{"formula": "rutile TiO2", "sg": "P42/mnm", "case": "Ni on Ti's site, charge +2, spin 1, about Cs symmetry", "xc": "DD-PBE0 on HSE06 geometries", "remark": "a lower, rearranged state exists; the ground state is unsure", "net spin on all the Ni atoms [electrons]": 0.01, "net spin on all the O atoms [electrons]": 2.09, "net spin on all the Ti atoms [electrons]": -0.10}